{"compound": "phe-BeP2N4 (11-20) surface", "method": "r2SCAN+rVV10", "surface energy σ [J m⁻²]": 2.41}